Calculated properties

| Compound | Case | Theory | Remark | Result |
|---|---|---|---|---|
| amorphous SiO2 with 4.1 OH per nm² | reaction O-H* + Hf(NMe2)4 → O-Hf(NMe2)3* + HNMe2 (Hf(NMe2)4 = tetrakis(dimethylamido)hafnium) at a full inhibitor layer of 1,2,4-triazole (bound by triazole + OH* → C2H2N3* + H2O; 3.4 per nm²), 1.45 nm² cell, gas at 10 Pa | transition-state theory on optB88-vdW//r²SCAN+rVV10 | not checked against measurements; a higher saddle may lie on the way; an unconfirmed saddle; one patch of a glass that a learned potential made; other bonds change too; the slab has a lower form; with estimated vibrations | log10 of the net rate per site in s⁻¹, ignoring competing reactions (150 °C) -3.7; log10 of the net rate per site in s⁻¹, ignoring competing reactions (250 °C) -3.9; log10 of the net rate per site in s⁻¹, ignoring competing reactions (350 °C) -4.0 |
| bare (0001) face of ruthenium | reaction HfCp(NMe2)3 → Hf(C5H5)(NMe2)2* + NMe2* (HfCp(NMe2)3 = (cyclopentadienyl)tris(dimethylamido)hafnium) at a full inhibitor layer of (dimethylamino)trimethylsilane (bound by SiMe3(NMe2) → SiC5H14N* + ½ H2; 1.9 per nm²), 1.57 nm² slab cell, gas phase at 10 Pa | transition-state theory on optB88-vdW//r²SCAN+rVV10 | not checked against measurements; from a constrained structure, not a true saddle; the inhibitors move aside, over an unknown barrier; the product can fall back, so it assumes a further step that takes 1 s; with estimated vibrations | log10 of the net rate per site in s⁻¹, ignoring competing reactions (150 °C) -27.1; log10 of the net rate per site in s⁻¹, ignoring competing reactions (250 °C) -25.9; log10 of the net rate per site in s⁻¹, ignoring competing reactions (350 °C) -25.0 |
| a-Al2O3 slab with 7.2 surface OH per nm² | reaction O-[C2H6ClSi]* + MoCl5 → O-MoCl4* + [C2H6ClSi]Cl at a full inhibitor layer of dichlorodimethylsilane (bound by SiMe2Cl2 + H* → SiC2H6Cl* + HCl; 3.6 per nm²), 1.11 nm² slab cell, gas phase at 10 Pa | transition-state theory on optB88-vdW//r²SCAN+rVV10 | not checked against measurements; from a constrained structure, not a true saddle; one patch of a glass that a learned potential made; the final products' energy is unknown; the slab has a lower form; with estimated vibrations | log10 of the net rate per site in s⁻¹, ignoring competing reactions (250 °C) -29.3; log10 of the net rate per site in s⁻¹, ignoring competing reactions (400 °C) -23.3; log10 of the net rate per site in s⁻¹, ignoring competing reactions (550 °C) -19.5 |
| amorphous Si3N4 film surface with NH2 and NH site densities of 4.3 and 4.3 nm⁻², respectively | reaction N-H* + SiH3Me → N-SiH2Me* + H2 (SiH3Me = methylsilane), 1.16 nm² slab cell, gas phase at 10 Pa | transition-state theory on rev-vdW-DF2//r²SCAN+rVV10 | this method missed its lab check on sticking probabilities; its edge-sharing tetrahedra may be unusually reactive; one patch of a glass that a learned potential made; the slab has a lower form | log10 of the net rate per site in s⁻¹, ignoring competing reactions (150 °C) -12.8; log10 of the net rate per site in s⁻¹, ignoring competing reactions (250 °C) -10.5; log10 of the net rate per site in s⁻¹, ignoring competing reactions (350 °C) -8.9; log10 of the net rate per site in s⁻¹, ignoring competing reactions (450 °C) -7.8 |
| bare (110) face of tungsten | reaction Hf(NMe2)4 → C8H23HfN4* + H* (by C-H scission; Hf(NMe2)4 = tetrakis(dimethylamido)hafnium) at a full inhibitor layer of p-toluidine (bound by toluidine → C7H8N* + ½ H2; 2.0 per nm²), less one molecule per cell,, 1.48 nm² slab cell, gas phase at 10 Pa | transition-state theory on optB88-vdW//r²SCAN+rVV10 | not checked against measurements; assumes that the H is carried off; with estimated vibrations | log10 of the net rate per site in s⁻¹, ignoring competing reactions (150 °C) -0.2; log10 of the net rate per site in s⁻¹, ignoring competing reactions (250 °C) -1.4; log10 of the net rate per site in s⁻¹, ignoring competing reactions (350 °C) -2.3 |
| a-HfO2 slab with 6.7 surface OH per nm² | reaction HfCl4 → HfCl3* + Cl* at a full inhibitor layer of trimethoxy(propyl)silane (bound by Si(nPr)(OMe)3 + H* → SiC5H13O2* + CH4O; 2.5 per nm²), 1.19 nm² slab cell, gas phase at 10 Pa | transition-state theory on r²SCAN+rVV10 | not checked against measurements; from a constrained structure, not a true saddle; in the adsorbed product the ligand only bridges to the surface; one patch of a glass that a learned potential made; the product can fall back, so it assumes a further step that takes 1 s; the top may be a constrained point on the way into the layer; with estimated vibrations | log10 of the net rate per site in s⁻¹, ignoring competing reactions (150 °C) 1.5; log10 of the net rate per site in s⁻¹, ignoring competing reactions (250 °C) -1.3; log10 of the net rate per site in s⁻¹, ignoring competing reactions (350 °C) -3.2 |
| bare TiN(100) | reaction RuO4 → RuO3* + O* at a full inhibitor layer of pyrrole (bound by pyrrole → C4H4N* + ½ H2; 3.9 per nm²), less one molecule per cell,, 1.78 nm² cell, gas at 10 Pa | transition-state theory on r²SCAN+rVV10 | not checked against measurements; an unconfirmed saddle; other bonds change too; the inhibitors move aside, over an unknown barrier; with estimated vibrations | log10 of the net rate per site in s⁻¹, ignoring competing reactions (150 °C) 4.3; log10 of the net rate per site in s⁻¹, ignoring competing reactions (250 °C) 4.3; log10 of the net rate per site in s⁻¹, ignoring competing reactions (350 °C) 4.2 |